{"compound": "TiMoTaC3", "space_group": "P3m1", "method": "HSE06", "density of states within about 0.2 eV of the Fermi energy [states/eV per atom]": 0.255}
{"compound": "B1 indium(III) nitride", "method": "revTPSS", "remark": "doubtful: it includes the strain energy of another functional's geometry", "structural energy difference relative to the R3m form [meV per atom]": 65.64}
{"compound": "Na2LaYS4", "space_group": "I-4m2", "method": "PET-MAD-S 1.6 (machine-learned potential)", "c44 [GPa]": 28.39, "Poisson's ratio from the Hill-averaged bulk and shear moduli": 0.234, "isotropic aggregate VP [km/s]": 5.194, "speed of sound (shear waves, polycrystal) [km/s]": 3.061, "elastic Debye temperature θD [K]": 350.9}
{"compound": "RhIrNi2Al4", "space_group": "Pmm2", "method": "MACE-MPA-0 (machine-learned potential)", "ΔHf [eV atom⁻¹]": -0.83}